Relaxed structures from a DFT study of the gas-phase ligand exchange Cu(P(CH3)3)(acac) + BH3 → CuH(P(CH3)3) + BH2OC(CH3)(CHC(CH3)(O)); acac: acetylacetonate

They can include metastable forms and fragments. Learned potentials proposed many of the starting structures.

The reactants' complex (1 B, 8 C, 1 Cu, 19 H, 2 O and 1 P atoms, singlet), relaxed in ωB97X-D3(BJ):
32
pbc="F F F"
Cu -0.681 0.261 -0.404
C -3.636 -0.9 2.434
H -4.183 0.052 2.524
H -3.608 -1.395 3.414
H -4.189 -1.526 1.718
C -2.259 -0.612 1.876
O -2.233 -0.11 0.722
C -1.13 -0.923 2.683
H -1.33 -1.401 3.642
C 0.206 -0.656 2.394
C 1.273 -1.046 3.374
H 0.853 -1.608 4.217
H 2.04 -1.644 2.861
H 1.781 -0.142 3.741
O 0.576 -0.067 1.299
C 0.913 2.31 -2.555
H 1.658 2.475 -1.765
H 1.388 2.418 -3.542
H 0.118 3.063 -2.45
P 0.204 0.648 -2.35
C -0.881 0.49 -3.806
H -1.3 -0.526 -3.841
H -0.332 0.687 -4.739
H -1.716 1.2 -3.719
C 1.589 -0.458 -2.75
H 1.225 -1.494 -2.796
H 2.335 -0.39 -1.945
H 2.047 -0.19 -3.714
B 2.079 0.304 0.942
H 2.568 0.894 1.887
H 2.656 -0.742 0.681
H 1.968 1.026 -0.032
